First-principles data

At the r2SCAN level, B on In's site in ZnInGaO4 (R3m) (ordered model, neutral, B relaxed off the site, like an interstitial beside a vacancy) shows a B–O distance for the 3 nearest O atoms among the neighbors of B and of its initial site of 1.42 Å, a B–O bond-stretching force constant k (3 closest O among the neighbours of B and of its original site) of 15.7 eV/Å², a d(B–O) for the 4th–6th nearest O atoms among those neighbouring B or its original site of 3.00 Å and a B–O bond-stretching force constant (4th to 6th closest O atoms among the neighbours of B and of its original site) of -0.9 eV/Å².

At the HSE06 on r²SCAN geometries level, a Ga atom (neighbours O at 1.84, 1.86, 1.94 and 2.13 Å; nearest metal Zn at 2.52 Å; 2.67 Å from the defect) at an O vacancy holding one H (charge 0; as H on metal; the missing O was bonded to 3 Ga; nearest metals Ga at 1.5 Å, Ga at 2.0 Å, Ga at 2.7 Å, Zn at 2.8 Å and Zn at 3.4 Å) in amorphous Ga-Zn-O with Ga:Zn = 2:1 (remark: not checked against measurements; a learned potential made the glass; this method's Ga and In couplings were 30 to 70% too small in two measured radicals; the isotropic part lacks core polarization; this form is never the stable one in HSE06) shows an isotropic average Tr(A)/3 of the ⁶⁹Ga hyperfine tensor of 1151 MHz, a smallest-magnitude principal value of the ⁶⁹Ga hyperfine tensor of 1103 MHz, an intermediate-magnitude ⁶⁹Ga A-tensor principal component of 1104 MHz and a principal ⁶⁹Ga hyperfine coupling constant of largest magnitude of 1248 MHz.

According to HSE06//r²SCAN+rVV10, rearranged bare monoclinic HfO₂(001) after replacement of 0.9 O/nm² with 2 F each (1.05 nm² cell) (remark: a rebuilt layer, which a real surface needn't reach) has a ΔE_vac vs. the unmodified surface (referenced to the potential deep in the slab) of -0.08 eV.

According to HSE06 on r²SCAN geometries, an excess Zn atom in non-crystalline Al₃O₃N (charge +2, mean over cells) (remark: not checked against measurements; a learned potential made the glass; a lower path may be missing) has a barrier for 10 Å migration out of its deepest site of 2.66 eV.

According to r2SCAN, an O atom (bonded to 3 In and 1 Ga; 3.05 Å from the defect) at interstitial H (charge -1; as H on metal; nearest metals Ga at 1.6 Å, In at 2.5 Å, Ga at 3.0 Å, Ga at 3.2 Å and Ga at 3.5 Å) in amorphous In-Ga-O with In:Ga = 1:5 (remark: such values missed their lab check; a learned potential made the glass; usually not the lowest form at this charge) has a C_Q (e²qQ/h) of ¹⁷O of 2.41 MHz and a quadrupolar asymmetry parameter ηQ of 0.72.

At the r2SCAN level, the C-F pair (C(Si)–F(O)) in alpha-quartz silica (charge +1, atom: C with 3 O at 1.28 to 1.29 Å, part of the defect) shows a ground-state q_Bader(C) of 2.41 e.

At the r²SCAN + T-matrix and Boltzmann transport level, Al on Ge's site in rutile GeO2 (P42/mnm) (charge -1, no free-carrier scattering, 1e20 defects/cm³) (remark: this method missed its lab check on dopants that give free carriers; the defect's scattering is probably a little low) shows a mode-averaged phonon-defect scattering rate at 1.5 THz with only the interatomic force constants (IFCs) perturbed of 0.029 ns⁻¹, a mode-averaged phonon-defect scattering rate at 2 THz with only the interatomic force constants (IFCs) perturbed of 0.081 ns⁻¹, a mode-averaged phonon-defect scattering rate at 3 THz with only the interatomic force constants (IFCs) perturbed of 0.49 ns⁻¹, a mode-averaged phonon-defect scattering rate at 4 THz with only the interatomic force constants (IFCs) perturbed of 2.4 ns⁻¹, a mode-averaged phonon-defect scattering rate at 6 THz with only the interatomic force constants (IFCs) perturbed of 13 ns⁻¹ and a mode-averaged phonon-defect scattering rate at 8 THz with only the interatomic force constants (IFCs) perturbed of 20 ns⁻¹.

According to rev-vdW-DF2, an ordered monolayer of the phosphonic acid C10H6F17O3P (R-PO(OH)2 → RPO3H* + ½ H2, R = 1H,1H,2H,2H-perfluorodecyl) on bare Mo(110) (2.38 molecules per nm², 1 per cell) (remark: this kind of calculation missed its lab check; such tilts were far too large) has a chain tilt angle from the surface normal of 52 deg.

At the LC-ωPBE-D3(BJ)/SMD//B3LYP-D4 level, the scission by HF(aq) with HCl(aq) of the Si–N bond in the Si(NHSiH₃)₂F-NHSiH₃ cluster model of SiN_x (3 further explicit waters, etchant at 1 mol/L, its parts already together, associative path) (remark: this method missed its lab check; the change with temperature is unreliable; ωB97M-V's Si-N barriers are far below those from measured etch rates) shows a log10(k_Eyring/s⁻¹) per bond at 80 °C with 1 mol/L pre-associated etchant of 5.7.

According to r²SCAN+rVV10, the reaction GeH3* + H* → GeH2* + H2(g) (elimination from an adsorbed fragment; the group's H leaves with the other site's H) at two bonded surface atoms (Si-GeH3 and Si-H) on otherwise H-saturated Si(110) (1.25 nm² cell) (remark: not checked against measurements) has a reaction energy to separated products at the most favorable site found of 1.55 eV.

According to transition-state theory on rev-vdW-DF2//r²SCAN+rVV10, bis(diethylamino)silane adsorbed on a full inhibitor layer of butanethiol (bound by BuSH → C4H9* + S* + ½ H2; 2.7 per nm²), less one molecule per cell, on W (110), bare (1.48 nm² cell) (remark: not checked against measurements; with estimated vibrations) has an Arrhenius E_des for intact molecular desorption at 250 °C of 2.72 eV, a base-10 logarithm of the rate constant for desorption of the intact molecule in s⁻¹ at 150 °C of -11.9, a base-10 logarithm of the rate constant for desorption of the intact molecule in s⁻¹ at 250 °C of -5.7 and a base-10 logarithm of the rate constant for desorption of the intact molecule in s⁻¹ at 350 °C of -1.5.

At the rev-vdW-DF2 level, BCl₂(a) → BCl(a) + Cl(a) on the Ir(111) facet (remark: this method missed its lab check) shows an ETS − EIS, with the adsorbed reactant as initial state of 0.11 eV.

According to r²SCAN+rVV10, a Cl atom (bonded to Ta, and to Al of the surface; Cl-Ta 2.62 Å, Cl-surface Al 2.19 Å) of intact adsorbed TaCl5 on amorphous Al₂O₃ with a surface fluorine density of 7.2 nm⁻² (coverage 0.90 per nm²) (remark: one small patch, and a learned potential made the glass; the surface is metastable, as it has a lower form; a bond of the surface opens) has a height above the topmost non-hydrogen atom of the adsorbate-free surface of -0.5 Å.

At the r²SCAN with HSE06 band edges level, C in an interstitial position in YAl₃N₄ (Cm, monoclinic) (an ordered alloy) (remark: a lower state may be missing; the host's gap may be too narrow) shows a (2+/+) CTL above the VBM of 1.83 eV, a (2+/+) CTL below the CBM of 1.88 eV, a (-/2-) CTL above the VBM of 3.10 eV and a (-/2-) CTL below the CBM of 0.61 eV.

According to PBEsol, boron arsenide (F4̄3m, cubic) (in shear on (111) along [11-2], other stresses relaxed) has a shear force per unit deformed area at 21% shear strain of 15.4 GPa, a shear force per unit deformed area at 24.5% shear strain of 16.4 GPa, a shear force per unit deformed area at 28% shear strain of 17.1 GPa, a shear force per unit deformed area at 31.5% shear strain of 17.6 GPa, a shear force per unit deformed area at 35% shear strain of 18.0 GPa and a shear force per unit deformed area at 38.5% shear strain of 18.3 GPa.

At the r²SCAN+rVV10 level, ZrO₂ with the monoclinic P21/c structure and dual cation substitution by In (6.25%) and Nb (6.25%) (stress-free, one quasi-random Zr28In2Nb2O64 cell) shows an effective CN of In of 6.5, an average length of bonds to In of 2.192 Å, an effective CN of Zr of 6.7, an average length of bonds to Zr of 2.141 Å, an effective CN of Nb of 6.5 and an average length of bonds to Nb of 2.045 Å.